First-principles data

fcc iridium [Fm3̄m, #225] by r2SCAN, Reuss's bound at 300 K -> Reuss bulk modulus at 300 K by r2SCAN 366.4 GPa; vs experiment: bulk modulus = 355 GPa (fcc)